Computed values

silver(II) fluorosulfate(010) surface (P21/c, #14), terminated by a half-occupied layer of F, with O, a half-occupied layer of O, S, S, O, O, 2 O (out of 3 O), a half-occupied layer of F and 2 Ag beneath, from the bulk band edges by DFT (r2SCAN) => ionization potential 8.14 eV
L10 PtZn by DFT (r2SCAN) => N(EF) with SOC 0.21 per eV per atom, cohesive energy including spin-orbit coupling 3.91 eV per atom
half-Heusler DyPtSb, arsenic incorporated on the antimony sublattice, under the most favorable growth conditions for the defect by r²SCAN with HSE06 band edges => ΔEf(q = 0) with the Fermi energy at the VBM 0.40 eV
Cd2P6O17 (P21/c, #14), sulfur incorporated on the oxygen sublattice, 4e (0.45, 0.64, 0.58) by hybrid DFT (HSE06) (remark: By its imaginary polar vibration the perfect crystal would distort at 0 K, and these numbers are for the undistorted form) => charge-state transition level (+2/0) referenced to the VBM 1.36 eV, charge-state transition level (+2/0) under the CBM 5.09 eV